Calculated properties

With DFT (r2SCAN), we obtain for BaMgCu (P4/nmm) a net spin moment of 0.00 μ_B/atom.

Calculations on InAl2Sb3 (No. 156) with r²SCAN+rVV10 yield a net spin moment of 0.00 μ_B/atom.

With DFT (r2SCAN), we obtain for BiRe2O6 (No. 15) a net spin moment of 0.00 μ_B/atom.

Calculations on Rb2MgB2O5 (No. 5) with DFT (r2SCAN) yield a net spin moment of 0.00 μ_B/atom.